First-principles data

compound; system; theory; remark; result
m-HfO₂; V_O–Al_Hf, charge +2, spin 1/2, on the O site with 3 Hf at a mean 2.08 Å, about C1 symmetry, nucleus: O with 3 Hf at 2.02 to 2.21 Å, 2.56 Å from the atom with the most spin; r2SCAN on HSE06 geometries; -; "quadrupole coupling eQVzz/h of ¹⁷O -1.22 MHz; net spin on the atom (in its Voronoi cell) 0.064 electrons"
alpha-Al₂O₃; V_O–Si_Al, charge -2, spin 1/2, about C1 symmetry, nucleus: O with 4 Al at 1.87 to 1.94 Å, 3.36 Å from the atom with the most spin; r2SCAN on HSE06 geometries; the sign means little, as η is near 1; quadrupole coupling eQVzz/h of ¹⁷O 2.19 MHz